r2SCAN meta-GGA run on AlCo6Ge (No. 123) finished: Im ε_inter at ħω = 0.5 eV = 31, Im ε_inter at ħω = 0.75 eV = 35, Im ε_inter at ħω = 1 eV = 42, Im ε_inter at ħω = 1.25 eV = 26, Im ε_inter at ħω = 1.5 eV = 24, Im ε_inter at ħω = 2 eV = 15
r2SCAN meta-GGA run on thiospinel Ni2CoS4 (Fd-3m) finished: Im ε_inter at ħω = 0.5 eV = 34, Im ε_inter at ħω = 0.75 eV = 23, Im ε_inter at ħω = 1 eV = 27, Im ε_inter at ħω = 1.25 eV = 17, Im ε_inter at ħω = 1.5 eV = 14, Im ε_inter at ħω = 2 eV = 16
r2SCAN meta-GGA run on Ga2HfTi (No. 123) finished: Im ε_inter at ħω = 3 eV = 16, Im ε_inter at ħω = 5 eV = 11
r2SCAN meta-GGA run on AgLa4Zn3 (No. 123) finished: Im ε_inter at ħω = 0.5 eV = 68, Im ε_inter at ħω = 0.75 eV = 39, Im ε_inter at ħω = 1 eV = 31, Im ε_inter at ħω = 1.25 eV = 30, Im ε_inter at ħω = 1.5 eV = 26, Im ε_inter at ħω = 2 eV = 19
r2SCAN meta-GGA run on YMnCoB2 (I-4m2) finished: Im ε_inter at ħω = 0.5 eV = 12, Im ε_inter at ħω = 0.75 eV = 13, Im ε_inter at ħω = 1 eV = 26, Im ε_inter at ħω = 1.25 eV = 28, Im ε_inter at ħω = 1.5 eV = 23, Im ε_inter at ħω = 2 eV = 16
r2SCAN meta-GGA run on AgIn2Ni2 (No. 127) finished: Im ε_inter at ħω = 0.5 eV = 45, Im ε_inter at ħω = 0.75 eV = 22, Im ε_inter at ħω = 1 eV = 12, Im ε_inter at ħω = 1.25 eV = 12, Im ε_inter at ħω = 1.5 eV = 15, Im ε_inter at ħω = 2 eV = 21
r²SCAN+rVV10 run on CaLa4Sb5 (Immm) finished: Im ε_inter at ħω = 0.5 eV = 20, Im ε_inter at ħω = 0.75 eV = 11, Im ε_inter at ħω = 1 eV = 11, Im ε_inter at ħω = 1.25 eV = 9.9, Im ε_inter at ħω = 1.5 eV = 8.7, Im ε_inter at ħω = 2 eV = 7.2
r2SCAN meta-GGA run on RuAu2Zn5 (I4/mmm) finished: Im ε_inter at ħω = 0.5 eV = 46, Im ε_inter at ħω = 0.75 eV = 15, Im ε_inter at ħω = 1 eV = 24, Im ε_inter at ħω = 1.25 eV = 23, Im ε_inter at ħω = 1.5 eV = 22, Im ε_inter at ħω = 2 eV = 17
r2SCAN meta-GGA run on Al7Ni2Sr3 (No. 166) finished: Im ε_inter at ħω = 0.5 eV = 74, Im ε_inter at ħω = 0.75 eV = 46, Im ε_inter at ħω = 1 eV = 36, Im ε_inter at ħω = 1.25 eV = 25, Im ε_inter at ħω = 1.5 eV = 14, Im ε_inter at ħω = 2 eV = 14
r2SCAN meta-GGA run on CoSn2 (No. 225) finished: Im ε_inter at ħω = 0.5 eV = 19, Im ε_inter at ħω = 0.75 eV = 14, Im ε_inter at ħω = 1 eV = 15, Im ε_inter at ħω = 1.25 eV = 14, Im ε_inter at ħω = 1.5 eV = 14, Im ε_inter at ħω = 2 eV = 26
r2SCAN meta-GGA run on Au3CaIn2 (No. 191) finished: Im ε_inter at ħω = 3 eV = 8.4, Im ε_inter at ħω = 5 eV = 4.3
r2SCAN meta-GGA run on In4PtRhSr2 (No. 38) finished: Im ε_inter at ħω = 3 eV = 11, Im ε_inter at ħω = 5 eV = 4.4